We ran PBEsol ΔSCF on r2SCAN+rVV10 geometries on a surface F atom (bonded to Hf; 0.5 Å below the adsorbate-free surface's top heavy atom; one of 2 alike) beside intact adsorbed CoCp(CO)2 on fluorinated (1̄11) face of monoclinic-phase HfO₂ carrying 18.3 fluorine atoms per square nanometer (adsorbed at an areal density of 0.76/nm²) (remark: its lab check passed, but had no case like this; the surface is metastable, as it has a lower form; a bond of the surface opens; less sure, as electrons probably drifted into a level that the hole pulls down) and found that its F 1s core-level binding energy (CLBE, from the surface's pre-adsorption vacuum level, aligned to one measured peak) is 691.06 eV.
When nitrogen incorporated on the oxygen sublattice neighboring indium incorporated on the tin sublattice (N_O–In_Sn) in α-tin monoxide (charge -1, Cs symmetry, local vibrational mode: the 2nd highest of 2, mainly a stretch of Sn-N) is calculated with DFT (r2SCAN) (remark: its lab check passed, but had no case like this; may lie within the host's longitudinal optical band), the isotopic shift in harmonic frequency on replacing the defect's ¹⁴N with ¹⁵N is -11.9 1/cm.
When a Ga atom (bonded to 4 O at 1.81 to 1.88 Å) (the lower in coupling of 2 such) in amorphous In-Ga-O with In:Ga = 1:5 (defect-free quenched configuration #8) is calculated with LAK on r2SCAN geometries (remark: such values missed their lab check; a learned potential made the glass), the ⁷¹Ga quadrupole coupling constant (C_Q) is 13.5 MHz.
We ran transition-state theory on HSE06-D3(BJ)//r2SCAN+rVV10 with a ωB97M-V cluster correction on the reaction Si-H* + TaCl5 → Si-Cl* + TaHCl4 (ligand's swap with surface hydrogen) on Si(100)-2×1 slab with the dangling bond of every dimer atom saturated by one H (simulation box cross-sectional area: 1.18 nm2) (remark: not checked against measurements) and found that its log10 of the number of barrier crossings per second per free site from the gas at 1 Torr and 100 °C is -2.3, its log10 of the number of barrier crossings per second per free site from the gas at 1 Torr and 200 °C is -1.8, its log10 of the number of barrier crossings per second per free site from the gas at 1 Torr and 300 °C is -1.4, its log10 of the number of barrier crossings per second per free site from the gas at 1 Torr and 400 °C is -1.1, its decadic logarithm of the unimolecular rate constant (s⁻¹) for reaction of the adsorbed complex at 100 °C is -1.9 and its decadic logarithm of the unimolecular rate constant (s⁻¹) for reaction of the adsorbed complex at 200 °C is 1.1.
We ran r2SCAN+rVV10 on the reaction Si-O + NH3 → Si-NH2 + H-O of one molecule with one Si-O bond in vitreous HfSiO₄ (for cleavage of one 1.59 Å bond chosen for its low final-state energy, with attack on Si bound to 4 O and the leaving O bridging 1 Si and 1 Hf at 103°) (remark: not checked against measurements; a learned potential made the glass; the search is unsure in glasses with a metal) and found that its relative energy ΔE of the reactant complex (free gas + empty glass = 0) is -0.43 eV.
When the reaction Al(CH3)2Cl* → Al(CH3)2* + Cl* on Al-terminated Al3Ta(110) precovered with 15.1 F per nm² (1.4 nm² cell) is calculated with harmonic transition-state theory on r2SCAN+rVV10//rev-vdW-DF2 (remark: the same calculation in rev-vdW-DF2 missed its lab check on clean surfaces' barriers; the surface itself rearranges; the layer rearranges into a lower form than its reference; the layer has a lower arrangement that the search missed; counts from the reactant's rearranged layer; the search may have missed a lower arrangement of the layer; may include a further rebuilding of the surface; may be too fast, as any rise to the separated fragments isn't counted), the log₁₀ of the forward rate constant kf (s⁻¹) at 200 °C is 12.1, the log₁₀ of the forward rate constant kf (s⁻¹) at 300 °C is 12.2 and the log₁₀ of the forward rate constant kf (s⁻¹) at 400 °C is 12.3.
When an O atom (bonded to 1 Ga and 2 Zn; 2.98 Å from the defect) at an O vacancy (charge 0; the missing O was bonded to 1 Ga and 3 Zn; nearest metals Zn at 1.4 Å, Zn at 1.8 Å, Zn at 1.9 Å, Ga at 3.0 Å and Zn at 3.4 Å) in amorphous Ga-Zn-O with Ga:Zn = 1:5 is calculated with DFT (r2SCAN) (remark: such values missed their lab check; a learned potential made the glass; includes a lasting rearrangement of the glass), the C_Q (e²qQ/h) of ¹⁷O is -4.63 MHz and the EFG asymmetry parameter η is 0.45.
When an interstitial nitrogen atom (Nᵢ) in bixbyite indium oxide (total magnetic moment 1 μB for q = +2 and 2 μB for q = +1) is calculated with DD-r2SCAN (remark: one vibration describes it poorly; from an extrapolated curve; such values missed their lab check), the electron–phonon coupling strength (Huang–Rhys factor) in charge state +2, from the geometry of charge state +1 is 38 and the electron–phonon coupling strength (Huang–Rhys factor) in charge state +1, from the geometry of charge state +2 is 64.
When an orthorhombic (Pca2_1) Hf₀.₅Zr₀.₅O₂(001) ferroelectric capacitor with Mo(110) electrodes at zero bias (8 cation planes thick, ordered alloy, bcc Mo strained to fit the film, abrupt single-domain model, polarization counted from cubic fluorite, with Hf in place of all the outermost cations at its top interface, polarized away from the top interface) is calculated with r2SCAN+rVV10 (remark: the same calculation in HSE06 missed its lab check), the electron SBH at the interface on the tail side of the polarization vector is 1.54 eV, the electron SBH at the interface on the head side of the polarization vector is 1.62 eV, the hole Schottky barrier height with polarization pointing away from the interface is 3.06 eV and the depth of the valence-band maximum below the electrode Fermi level (P toward the interface) is 2.98 eV.
When a single W adatom on Rh(111) with both in-plane lattice constants reduced by 1.5% is calculated with DFT-PBEsol, the minimum adatom–Rh distance in the ground-state adsorption geometry is 2.28 Å, the perpendicular height over the clean surface's highest atom, in the most favorable site is 1.72 Å, the QTAIM (Bader) charge at the minimum-energy site is 0.74 e, the Hirshfeld spin moment (absolute value) of the adsorbed atom at its global-minimum adsorption site is 0.00 μB and the E(hcp) − E(fcc) is -0.157 eV.
When a C atom (in CHMnO2; bonded to H and 2 O) of the adsorbed product of the step O-Mn(EtCp)* + HCOOH → O-Mn(O2CH)* + EtCpH (earlier: Mn(EtCp)2 binds at O-H and loses EtCp as EtCpH) on (101) face of alpha-cristobalite SiO₂ carrying 4.9 hydroxyls per square nanometre as single silanols (adsorbed at an areal density of 0.61/nm²) is calculated with r2SCAN ΔSCF on r2SCAN+rVV10 geometries (remark: its lab check passed, but had no case like this; the product may have lower forms; less sure, as electrons probably drifted into a level that the hole pulls down), the C 1s core-level binding energy (CLBE, from the surface's pre-adsorption vacuum level, aligned to one measured peak) is 294.33 eV.
We ran rev-vdW-DF2//r2SCAN+rVV10 on MoCl₅ adsorption on Ge(100)-2×1 with a single H on each atom of every dimer (adsorbed as the whole molecule, 0.78 per square nanometre) (remark: not checked against measurements; the gap nearly closes, so it's sensitive to the cell and method) and found that its electronic adsorption energy ΔE_ads, exothermic negative is -0.87 eV.
When the gas-phase reaction WH2Cp2 → WH2Cp + Cp is calculated with a collision-limit estimate on CCSD(T)//PBE0-D3(BJ) with Lindemann falloff (remark: not checked against measurements; a ground state's spin is unsure; the products need a change of spin), the upper bound on the rate constant as log10(k/s⁻¹), 300 °C, 100 Pa N₂ is -26.8.
When the band of the antisymmetric N-C stretch of CH3 bonded to N (mixed with the rock of CH3 bonded to N; 3 modes per cell) at the reacting site after the step C-H* + Hf(NMe2)4 → C-Hf(NMe2)3* + HNMe2 on hydrogen-terminated diamond (111) surface with one H on each surface C (computational cell 0.9 nm² in area) is calculated with r2SCAN+rVV10 (remark: not checked against measurements; the product may have lower forms), the IR intensity per cell from the dynamic dipole normal to the surface is 0.7 km/mol.
We ran RPBE//r2SCAN+rVV10 on the reaction Sn* + F* + HBr(g) → SnBr* + HF(g) at a top Sn atom (originally bonded to 5 O and 1 F) on fluorinated rutile SnO2(110), with 9.3 F per nm² (1.29 nm² cell) (remark: not checked against measurements; sensitive to the slab's thickness) and found that its ΔE_uptake of the ligand is -0.19 eV.
When the reaction C2H5* + O* → C2H4* + OH* on Ir(100) is calculated with RPBE//rev-vdW-DF2 (remark: not checked against measurements), the energy change of the surface reaction, each species adsorbed on its own is -0.48 eV.
When an O atom (neighbours Ga at 1.87 Å (which has 4 O), Ga at 1.94 Å (4 O), Ga at 2.07 Å (5 O), In at 2.43 Å (6 O); 3.42 Å from the defect) at an O vacancy holding one H (charge +1; as H on metal; the missing O was bonded to 1 In, 1 Ga and 2 Zn; nearest metals Zn at 1.9 Å, Zn at 1.9 Å, In at 2.2 Å, Ga at 2.5 Å and Ga at 3.6 Å) in amorphous InGaZnO_x (In/Ga/Zn molar ratio 1/4/1) is calculated with DFT (r2SCAN) (remark: not checked against measurements; a learned potential made the glass; without the cell's charged background, about 0.2 eV higher per unit of positive charge; with the core hole its sign may differ), the initial-state O 1s core-level binding energy shift relative to the O average in the defect-free film is 0.95 eV and the O 1s binding energy shift without final-state effects, relative to the same atom in the absence of the defect is 0.78 eV.
We ran optB88-vdW//rev-vdW-DF2 on the step N₂H₄* → NH₂NH* + H* on TMM-precovered Ru(0001) (2.0 TMM/nm²) (1.02 nm² cell, tmm: trimethylenemethane) (remark: the same calculation in rev-vdW-DF2 missed its lab check on clean surfaces' barriers) and found that its activation energy from the adsorbed reactant is 0.77 eV, its activation energy of the reverse reaction from the separately adsorbed products is 1.61 eV and its ΔΔE_TS (covered − clean, each vs. gas phase) is 0.24 eV.
When a Zn atom (bonded to 4 O; 2.56 Å from the defect) at interstitial H (charge -1; as a hydroxyl; nearest metals Zn at 2.6 Å, Zn at 2.6 Å, In at 2.7 Å, In at 2.7 Å and Zn at 3.0 Å) in amorphous In-Zn-O with In:Zn = 1:1 is calculated with HSE06 on r2SCAN geometries (remark: such values missed their lab check; a learned potential made the glass; it may ionize in a larger cell; metals trap two of the electrons, and in HSE06 such forms are almost never as stable as charge +1; includes a lasting rearrangement of the glass; the sign means little, as η is near 1), the ⁶⁷Zn quadrupolar coupling constant C_Q is 33.2 MHz.
We ran r2SCAN+rVV10//rev-vdW-DF2 on the reaction Al(CH3)2I* → Al(CH3)I* + CH3* on Al/Cu-terminated η2-CuAl(001) (axes b < c < a) (remark: this method puts whole depositions too far uphill) and found that its energy change of the surface reaction, each species adsorbed on its own is 0.09 eV.
We ran DFT (r2SCAN) on Sb-doped Σ19 (116)[11̄0] symmetric tilt grain boundary in bcc Mo (area per solute atom of 0.61 nm²) (remark: not checked against measurements) and found that its surface binding energy of the solute relative to a substitutional site in bulk Mo, negative for binding, for the site inherited from the cleaved boundary is -2.63 eV.
When the gas-phase protolysis SiH3N(CH3)2 + CH3CH(CH3)OH → SiH2(N(CH3)2)(OCH(CH3)2) + H2 is calculated with PW6B95-D3(BJ)//ωB97X-D3(BJ), the enthalpy change of the reaction at 298 K is -106.0 kJ mol⁻¹.
We ran DFT (r2SCAN) on Os on In's site in zinc-blende InP (F-43m) (net spin 0 μB at charge +1 and 1 μB at charge 0) (remark: from an extrapolated curve; such barriers missed their lab check, and real ones can be far lower) and found that its height of the crossing point above the initial-state minimum in the configuration coordinate diagram, electron capture at q = +1 is 0.01 eV.
When Fe migration by the vacancy mechanism in OsAl (Pm-3m) (on Al's site, paired with a vacancy of Al, rich limits set by the pure elements or spontaneous vacancies, ignoring other compounds) is calculated with optB86b-vdW on r2SCAN geometries (remark: the same calculation in r2SCAN missed its lab check; diffusion in real samples may be far faster), the activation energy of diffusion with equilibrium vacancies, Os-rich is 6.31 eV and the activation energy of diffusion with equilibrium vacancies, Al-rich is 7.05 eV.